First-principles data

[r2SCAN meta-GGA] monoclinic Cu2Ag5Au4 (P2/m): enthalpy of formation = -0.03 eV/atom
[r2SCAN meta-GGA] orthorhombic YCoGa2 (Cmmm): enthalpy of formation = -0.55 eV/atom
[r2SCAN meta-GGA] tetragonal HfTi2Mo (P4/mmm): enthalpy of formation = 0.00 eV/atom
[r2SCAN+rVV10] orthorhombic TaIBr3 (Immm): enthalpy of formation = -0.92 eV/atom
[r2SCAN+rVV10] monoclinic Sr3ScSb3 (P2_1/c): enthalpy of formation = -1.22 eV/atom
[r2SCAN meta-GGA] tetragonal LaRhSn3 (I4mm): enthalpy of formation = -0.70 eV/atom
[r2SCAN meta-GGA] Ca2LaRuC4 (C2/m): enthalpy of formation = -0.22 eV/atom
[r2SCAN meta-GGA] V4NiGeC2 (P-6m2): enthalpy of formation = -0.43 eV/atom